Computed values

A vacancy on the N sublattice adjacent to a substitutional Fe impurity at the Ga site (V_N–Fe_Ga) in hexagonal gallium(III) nitride (charge 0, spin 2, about Cs symmetry, nucleus: Ga with 4 N at 1.95 Å, 3.22 Å from the atom with the most spin) was studied in r2SCAN on HSE06 geometries (remark: the isotropic part lacks core polarization; in a test radical the isotropic part was over 25% off the all-electron value), where its ⁶⁹Ga isotropic hyperfine coupling equals 12.4 MHz and its anisotropic part (A∥ − a_iso)/2 of the ⁶⁹Ga hyperfine interaction equals 1.12 MHz.
A vacancy on the Ga sublattice (V_Ga) in β-gallium(III) oxide (No. 12) (charge +1, spin 1, on the Ga site with 4 O at a mean 1.84 Å, about C1 symmetry, nucleus: Ga with 5 O at 1.88 to 2.05 Å, part of the defect, 3.5 Å from the atom with the most spin) was studied in r2SCAN on HSE06 geometries (remark: a lower, rearranged state exists; the state is in doubt; the isotropic part lacks core polarization; in a test radical the isotropic part was over 25% off the all-electron value), where its ⁶⁹Ga isotropic hyperfine coupling equals -4.44 MHz and its anisotropic part (A∥ − a_iso)/2 of the ⁶⁹Ga hyperfine interaction equals 0.36 MHz.
A Zn-on-Ga antisite adjacent to a Ga-on-Zn antisite (Zn_Ga–Ga_Zn) in IGZO (No. 10) (Ga and Zn ordered in rows, charge +1, spin 1/2, about C1 symmetry, nucleus: Ga with 5 O at 1.88 to 2.01 Å, 1.95 Å from the atom with the most spin) was studied in HSE06 (remark: the isotropic part lacks core polarization), where its ⁶⁹Ga isotropic hyperfine coupling equals -69.2 MHz and its anisotropic part (A∥ − a_iso)/2 of the ⁶⁹Ga hyperfine interaction equals -1.16 MHz.